DFT results

At the PBE level, Ge2BiSbTe5 (Cm) shows a unit-cell edge length a of 13.71 Å, a b of 6.150 Å, a lattice constant c of 9.760 Å, a ρ_calc of 6.158 g/cm³, an average distance from each atom to its closest neighbor of 2.831 Å and an average distance between Bi and its 6 nearest neighbours of 3.160 Å.

According to PBE+D3(BJ), Sn3S5Se (Cm) has a unit-cell edge length a of 13.34 Å, a b of 3.699 Å, a lattice constant c of 8.667 Å, a ρ_calc of 4.760 g/cm³, an average distance from each atom to its closest neighbor of 2.593 Å and a cell angle beta (conventional cell) of 103.8 degrees.

At the PBEsol level, B(Si) (site 3 of 3) in SnSi6Ge7 (C2) (with 16.7% boron) shows a unit-cell edge length a of 12.24 Å, a b of 5.501 Å, a lattice constant c of 8.731 Å, an average nearest-neighbor distance at the 4-coordinate dopant site of 2.108 Å and a relative change in volume per atom of -5.944 %.

According to PBEsol, SnGe3Si2N8 (Imm2) has a unit-cell edge length a of 5.789 Å, a b of 5.834 Å and a lattice constant c of 8.226 Å.